{"compound": "InGaNAs", "space_group": "#156", "system": "uniaxial [0001] strain of +1%", "method": "PBEsol", "average Poisson strain [%]": -0.212}
{"compound": "Pb2ZrNbO6", "space_group": "#123", "system": "uniaxial [001] strain of -1.5%", "method": "PBE", "average Poisson strain [%]": 0.417}
{"compound": "MAX-phase Ti2CGe", "system": "uniaxial [0001] strain of +2%", "method": "r²SCAN", "average Poisson strain [%]": -0.507}
{"compound": "Mg2ZnCdO4", "space_group": "#115", "system": "uniaxial [110] strain of +2%", "method": "PBEsol", "average Poisson strain [%]": -0.862}
{"compound": "CoAgCu2", "space_group": "#25", "system": "uniaxial [001] strain of +1.6%", "method": "PBEsol", "remark": "doubtful", "average Poisson strain [%]": -0.493}
{"compound": "magnesium metagermanate ilmenite", "system": "uniaxial [11-20] strain of -0.75%", "method": "LDA", "average Poisson strain [%]": 0.213}
{"compound": "HfTiTa2Nb2C6", "space_group": "#156", "system": "uniaxial [0001] strain of +2.4%", "method": "PBEsol", "average Poisson strain [%]": -0.563}
{"compound": "ZrNbC2", "space_group": "R-3m", "system": "-1.5% uniaxial strain along [0001]", "method": "PBE", "average Poisson strain [%]": 0.364}
{"compound": "Mn3Pt", "space_group": "#194", "system": "uniaxial [1-100] strain of +1.5%", "method": "LDA", "average Poisson strain [%]": -0.381}
{"compound": "GeSiO4", "space_group": "#173", "system": "uniaxial [0001] strain of +1.5%", "method": "PBEsol", "average Poisson strain [%]": -0.553}
{"compound": "Gd2CuO4 (gadolinium copper oxide)", "space_group": "#139", "system": "uniaxial [110] strain of -1%", "method": "PBEsol", "average Poisson strain [%]": 0.232}
{"compound": "ZrVN2", "space_group": "#123", "system": "uniaxial [110] strain of +0.75%", "method": "PBEsol", "average Poisson strain [%]": -0.122}
{"compound": "InGaAl2Se6", "space_group": "R3", "system": "-1% uniaxial strain along [11-20]", "method": "PBEsol", "average Poisson strain [%]": 0.331}
{"compound": "GeSi5C6", "space_group": "#156", "system": "uniaxial [11-20] strain of -1.5%", "method": "PBEsol", "average Poisson strain [%]": 0.228}
{"compound": "CdZn4Te5", "space_group": "#119", "system": "uniaxial [001] strain of +0.5%", "method": "LDA", "average Poisson strain [%]": -0.184}
{"compound": "HfTaAl3C4", "space_group": "#187", "system": "uniaxial [1-100] strain of +0.8%", "method": "PBEsol", "average Poisson strain [%]": -0.209}
{"compound": "FePtNi2", "space_group": "#187", "system": "uniaxial [1-100] strain of -2.4%", "method": "PBE", "average Poisson strain [%]": 0.737}
{"compound": "ScBiAl2O6", "space_group": "R3", "system": "-0.8% uniaxial strain along [1-100]", "method": "PBE", "average Poisson strain [%]": 0.235}
{"compound": "Ba2Mn3As2O2", "space_group": "I-4m2", "system": "-3% uniaxial strain along [110]", "method": "PBEsol", "average Poisson strain [%]": 0.945}
{"compound": "In3Al2BN6", "space_group": "#157", "system": "uniaxial [0001] strain of +0.5%", "method": "PBE", "average Poisson strain [%]": -0.128}
{"compound": "WMoS2Te2", "space_group": "#156", "system": "uniaxial [1-100] strain of -1.6%", "method": "rev-vdW-DF2", "average Poisson strain [%]": 0.322}
{"compound": "CaSrO4", "space_group": "#97", "system": "uniaxial [001] strain of +1.5%", "method": "PBEsol", "average Poisson strain [%]": -0.199}
{"compound": "MnNiAl", "space_group": "#194", "system": "uniaxial [1-100] strain of +2%", "method": "PBE", "average Poisson strain [%]": -0.520}
{"compound": "BAl5N5P", "space_group": "P3m1", "system": "+0.8% uniaxial strain along [0001]", "method": "LDA", "average Poisson strain [%]": -0.144}
{"compound": "BaMnO3 (barium manganese trioxide)", "space_group": "#185", "system": "uniaxial [0001] strain of +1%", "method": "PBEsol", "average Poisson strain [%]": -0.068}
{"compound": "TaNbCo6", "space_group": "#187", "system": "uniaxial [1-100] strain of +2.4%", "method": "PBEsol", "average Poisson strain [%]": -0.639}
{"compound": "D022-TiGa3", "space_group": "#139", "system": "uniaxial [110] strain of -3%", "method": "PBE", "average Poisson strain [%]": 0.421}
{"compound": "Hg4Zn4S7Se", "space_group": "P3m1", "system": "-1.5% uniaxial strain along [0001]", "method": "PBE", "average Poisson strain [%]": 0.476}
{"compound": "monoclinic WO3", "space_group": "P21/c", "system": "-1.6% uniaxial strain along [001]", "method": "PBE", "remark": "doubtful: the cells may differ in a second way, such as a distortion that only some of them made, so their differences needn't come from the stated change", "average Poisson strain [%]": 0.327}
{"compound": "YCu4Al8", "space_group": "I4/mmm", "system": "-1.5% uniaxial strain along [110]", "method": "PBE", "average Poisson strain [%]": 0.364}
{"compound": "δ′-niobium(III) nitride", "space_group": "#194", "system": "uniaxial [0001] strain of +1%", "method": "PBEsol", "average Poisson strain [%]": -0.209}
{"compound": "Sn2S2SeTe", "space_group": "#156", "system": "uniaxial [0001] strain of -0.5%", "method": "PBE+D3(BJ)", "average Poisson strain [%]": 0.074}